{"compound": "Nb3Mo4", "space_group": "C2/m", "system": "(110) surface, 9.2 Å film", "method": "r2SCAN meta-GGA", "remark": "doubtful: it includes the strain energy of another functional's geometry", "E_surf [J m-2]": 3.2}
{"compound": "(10-10) AgRhO2 surface", "space_group": "P6_3/mmc, #194", "system": "5.3 Å thick layer", "method": "MACE-MPA-0+D3(BJ) (machine-learned potential)", "E_surf [J m-2]": 1.1}